Within HSE06 on r2SCAN+rVV10 geometries, a freestanding HfO2 membrane with (001) faces and 6 cation layers, derived from the monoclinic P21/c polymorph (relaxed in-plane lattice parameters, as-cut surface areas, clean surfaces) (remark: this method missed its lab check; the k-mesh can miss a band edge) is found to have an E_vac − E_VBM(bulk) averaged over both surfaces of 8.79 eV.
a freestanding (101)-oriented ZrO2 thin film 8 cation layers thick, cut from the ferroelectric orthorhombic Pca2_1 phase (c as the polar axis, 3 O removed from each side per 37 Å² cell, 2 F added for every O removed) was studied in one-shot HSE06 on r2SCAN+rVV10 orbitals and geometries (remark: this method missed its lab check; it may have no barrier to the lower form; only metastable; the k-mesh can miss a band edge), where its IE from the bulk valence band edge (P⁺ face) equals 9.59 eV and its bulk-referenced IP on the negative side of the polarization equals 10.64 eV.
Within one-shot HSE06 on r2SCAN+rVV10 orbitals and geometries, an unsupported 8-cation-layer Hf0.5Zr0.5O2 (100) slab cleaved from the antipolar Pbca phase (orientation given in the axes of a 10.0 × 5.2 × 5.1 Å cell, Hf planes alternating with Zr planes, both faces clean) (remark: not checked against measurements; the k-mesh can miss a band edge) is found to have an E_vac − E_VBM averaged over both surfaces of 8.15 eV, an electron affinity E_vac − E_C (avg. of both sides) of 2.81 eV and a calculated band gap (counting any surface states) of 5.33 eV.